DFT results

Cl4 Cu1 Sb1 (No. 10) | PBEsol+D3 | formation energy: -0.74 eV/atom
Al1 As2 Y1 (No. 123) | r2SCAN+rVV10 | formation energy: -0.87 eV/atom
Mo1 S1 Se3 W1 (No. 8) | r2SCAN+rVV10 (remark: doubtful: it includes the strain energy of another functional's geometry) | formation energy: -0.75 eV/atom
Mo1 Nb1 S4 (No. 187) | PET-OMat-S (machine-learned potential) (remark: doubtful: it includes the strain energy of another functional's geometry) | formation energy: -0.92 eV/atom
Hg1 Li1 Mg1 Pd1 (No. 216) | PET-OMat-S (machine-learned potential) | formation energy: -0.45 eV/atom
HfZrMoN3 (Imm2) | PBEsol | formation energy: -1.28 eV/atom
Mo3 N4 Nb1 (No. 221) | SevenNet-l3i5 (machine-learned potential) | formation energy: -0.31 eV/atom
calcite-type TiBO3 (No. 167) | TPSS (remark: doubtful: it includes the strain energy of another functional's geometry) | formation energy: -2.62 eV/atom
BaPbSn2O6 (P4/mmm) | r²SCAN | formation energy: -2.04 eV/atom
Ge1 Hf1 Si1 (No. 43) | r2SCAN+rVV10 (remark: doubtful: it includes the strain energy of another functional's geometry) | formation energy: -0.46 eV/atom
Ca1 O4 Sr1 (No. 97) | PBEsol | formation energy: -1.87 eV/atom
Ge3 N4 (No. 220) | MS2 (remark: doubtful: it includes the strain energy of another functional's geometry) | formation energy: -0.14 eV/atom; vs measured: Ge3 N4 (phase not stated): formation enthalpy = -15.7 kcal/mol (298 K)
N2 Nb1 Ti1 (No. 141) | PBEsol | formation energy: -1.59 eV/atom
Mo1 N2 Ti1 (No. 123) | LDA | formation energy: -1.35 eV/atom
Li1 Mg1 Sn1 (No. 216) | LDA | formation energy: -0.16 eV/atom
rock-salt AgCl (Fm-3m) | PBEsol | formation energy: -0.43 eV/atom; vs measured: formation enthalpy = -127.07 kJ/mol (cerargyrite, 298 K)
Re3Bi2S3 (P-62m) | r²SCAN (remark: doubtful: it includes the strain energy of another functional's geometry) | formation energy: 0.59 eV/atom
Bi1 Sb1 Te3 (No. 8) | PBE+D3(BJ) | formation energy: -0.12 eV/atom
C2 Ge1 Si1 (No. 115) | LDA | formation energy: 0.07 eV/atom
Al2 N1 P1 (No. 26) | PBE | formation energy: -0.83 eV/atom
O12 Te3 W1 (No. 25) | LDA | formation energy: -1.19 eV/atom
Ir1 Pd3 Si4 (No. 99) | SevenNet-l3i5 (machine-learned potential) | formation energy: -0.45 eV/atom
InGaBSb3 (P3m1) | PET-OMAD-S (machine-learned potential) | formation energy: 0.25 eV/atom
B1 Ga1 P1 Sb1 (No. 160) | PBE | formation energy: -0.04 eV/atom
LiV2OF7 (Cm) | PBE+U | formation energy: -2.98 eV/atom
Pt1 S4 Ta1 (No. 10) | PBE (remark: doubtful: it includes the strain energy of another functional's geometry) | formation energy: -0.58 eV/atom
Cd1 Hg4 Se5 (No. 160) | PET-MAD-S 1.6+D3(BJ) (machine-learned potential) | formation energy: -0.35 eV/atom
Al1 In1 N2 (No. 115) | LDA | formation energy: -0.93 eV/atom
Mn1 Ni6 Pd1 (No. 123) | PBE | formation energy: -0.02 eV/atom
Mn2 Na2 O7 Si2 (No. 40) | PBE+U | formation energy: -2.64 eV/atom
Al2 Lu1 O6 Sc1 (No. 14) | PBEsol | formation energy: -3.12 eV/atom
As4 Cr3 Mo1 (No. 10) | PBEsol | formation energy: -0.12 eV/atom